DFT results

TiRhP in P-62m by DFT-r2SCAN (remark: doubtful: it includes the strain energy of another functional's geometry) => formation enthalpy -1.19 eV/atom
TiAuAl in I4mm by AM05 (remark: doubtful: it includes the strain energy of another functional's geometry) => formation enthalpy -0.46 eV/atom
cubic Nb6AlSn in Pm-3 by DFT-HSE06 (remark: doubtful: it includes the strain energy of another functional's geometry) => formation enthalpy -0.26 eV/atom
tetragonal Y5AgIn4 in P4/mmm by DFT-HSE06 (remark: doubtful: it includes the strain energy of another functional's geometry) => formation enthalpy -0.56 eV/atom
hexagonal FeCo3Ni3 in P63/m by DFT-PBEsol => formation enthalpy -0.04 eV/atom
monoclinic CuIn2Sn2 in C2/c by DFT-PBEsol => formation enthalpy -0.02 eV/atom
β-lithium orthotantalate by vdW-DF2 (remark: doubtful: it includes the strain energy of another functional's geometry) => formation enthalpy -2.84 eV/atom
orthorhombic BaPb4TeS4 in Imm2 by MS1 (remark: doubtful: it includes the strain energy of another functional's geometry) => formation enthalpy -0.80 eV/atom
tetragonal EuAu2Ge2 in I4/mmm by PET-OMat-S (machine-learned potential) => formation enthalpy -0.53 eV/atom
hexagonal VCo3Ni3 in P63/m by DFT-PBEsol => formation enthalpy -0.11 eV/atom
orthorhombic YSO in Cmce by DFT-r2SCAN => formation enthalpy -2.92 eV/atom
tetragonal LiAgAlGaS4 in I-4 by DFT-HSE06 => formation enthalpy -1.04 eV/atom
rhombohedral Cs5AuAsP in R3m by PET-OMAD-S (machine-learned potential) => formation enthalpy -0.39 eV/atom
hexagonal RbY2TlS4 in P-6m2 by GAM (remark: doubtful: it includes the strain energy of another functional's geometry) => formation enthalpy -1.41 eV/atom
orthorhombic CaPtH4 in Immm by TM (remark: doubtful: it includes the strain energy of another functional's geometry) => formation enthalpy -0.46 eV/atom
hexagonal RuO3 (ruthenium trioxide) in P6322 by DFT-r2SCAN => formation enthalpy -0.83 eV/atom